Simulation summary

Formula & System & Method & Effective number of nearest neighbors of Ga & Average length of bonds to Ga [Å] & Effective number of nearest neighbors of Zn & Average length of bonds to Zn [Å] & Effective number of nearest neighbors of Zr & Average length of bonds to Zr [Å] \\
\hline
layered hexagonal (held flat) GaN with Zn on 16.7% of the cation sites and Zr on 16.7% of the cation sites & stress-free, one quasi-random Ga32Zn8Zr8N48 cell & r2SCAN+rVV10 & 3.6 & 1.961 & 3.6 & 2.035 & 4.4 & 2.100 \\